First-principles data

Within isotropic Eliashberg theory in PBEsol, La<sub>2</sub>Th in P6<sub>3</sub>mc is found to have a superconducting critical temperature T<sub>c</sub> from the isotropic Eliashberg equations of 6.7 K.

LuPdZn in P-62m was studied in isotropic Eliashberg theory in PBEsol, where its superconducting critical temperature T<sub>c</sub> from the isotropic Eliashberg equations equals 1.6 K.

Within isotropic Eliashberg theory in r2SCAN, Tc2BeSi2 in I4/mmm is found to have a superconducting critical temperature T<sub>c</sub> from the isotropic Eliashberg equations of 19.2 K.

YScS<sub>2</sub> in R-3m was studied in isotropic Eliashberg theory in r2SCAN, where its superconducting critical temperature T<sub>c</sub> from the isotropic Eliashberg equations equals 5.9 K.

Within isotropic Eliashberg theory in PBEsol, Rh<sub>3</sub>SnH in Pm-3m is found to have a superconducting critical temperature T<sub>c</sub> from the isotropic Eliashberg equations of 0.1 K.

Within isotropic Eliashberg theory in PBEsol, β-MgPd<sub>3</sub> is found to have a superconducting critical temperature T<sub>c</sub> from the isotropic Eliashberg equations of 0.0 K.

Ti<sub>3</sub>C<sub>2</sub>N in P6<sub>3</sub>/mmc was studied in isotropic Eliashberg theory in PBEsol, where its superconducting critical temperature T<sub>c</sub> from the isotropic Eliashberg equations equals 0.6 K.

Within isotropic Eliashberg theory in PBEsol, Pd4H3 in R-3m is found to have a superconducting critical temperature T<sub>c</sub> from the isotropic Eliashberg equations of 1.6 K.

Within isotropic Eliashberg theory in PBEsol, rock-salt ThAs is found to have a superconducting critical temperature T<sub>c</sub> from the isotropic Eliashberg equations of 0.0 K.

Within isotropic Eliashberg theory in PBEsol, BaCdGe in P-6m2 is found to have a superconducting critical temperature T<sub>c</sub> from the isotropic Eliashberg equations of 0.1 K.

Within isotropic Eliashberg theory in r2SCAN, YZrNbH<sub>3</sub> in P4/nmm is found to have a superconducting critical temperature T<sub>c</sub> from the isotropic Eliashberg equations of 3.6 K.

NaAu in R-3m was studied in isotropic Eliashberg theory in PBEsol, where its superconducting critical temperature T<sub>c</sub> from the isotropic Eliashberg equations equals 0.0 K.

Within isotropic Eliashberg theory in PBEsol, La<sub>2</sub>InBi<sub>4</sub> in P-4m2 is found to have a superconducting critical temperature T<sub>c</sub> from the isotropic Eliashberg equations of 0.0 K.

Zr3CdAl in Cmmm was studied in isotropic Eliashberg theory in PBEsol, where its superconducting critical temperature T<sub>c</sub> from the isotropic Eliashberg equations equals 1.6 K.

Within isotropic Eliashberg theory in PBEsol, LaAl4 in I4/mmm is found to have a superconducting critical temperature T<sub>c</sub> from the isotropic Eliashberg equations of 0.6 K.

TiNbIn in P6<sub>3</sub>/mmc was studied in isotropic Eliashberg theory in PBEsol, where its superconducting critical temperature T<sub>c</sub> from the isotropic Eliashberg equations equals 0.0 K.

Ac<sub>2</sub>BiTe in R-3m was studied in isotropic Eliashberg theory in PBEsol, where its superconducting critical temperature T<sub>c</sub> from the isotropic Eliashberg equations equals 0.0 K.

ZrNb<sub>3</sub>C<sub>4</sub> in P-3m1 was studied in isotropic Eliashberg theory in PBEsol, where its superconducting critical temperature T<sub>c</sub> from the isotropic Eliashberg equations equals 15.7 K.

SrRu<sub>2</sub>Si<sub>2</sub> in I4/mmm was studied in isotropic Eliashberg theory in PBEsol, where its superconducting critical temperature T<sub>c</sub> from the isotropic Eliashberg equations equals 0.0 K.

CaPt in P6<sub>3</sub>/mmc was studied in isotropic Eliashberg theory in PBEsol, where its superconducting critical temperature T<sub>c</sub> from the isotropic Eliashberg equations equals 0.0 K.

Within isotropic Eliashberg theory in PBEsol, LiCaAuSn in F-43m is found to have a superconducting critical temperature T<sub>c</sub> from the isotropic Eliashberg equations of 0.0 K.

CaIr<sub>2</sub>Si<sub>2</sub> in I4/mmm was studied in isotropic Eliashberg theory in PBEsol, where its superconducting critical temperature T<sub>c</sub> from the isotropic Eliashberg equations equals 0.0 K.

Within isotropic Eliashberg theory in PBEsol, Sc<sub>2</sub>MoC<sub>2</sub>N in P6<sub>3</sub>/mmc is found to have a superconducting critical temperature T<sub>c</sub> from the isotropic Eliashberg equations of 34.0 K.

BiThTe in P4/nmm was studied in isotropic Eliashberg theory in PBEsol, where its superconducting critical temperature T<sub>c</sub> from the isotropic Eliashberg equations equals 0.0 K.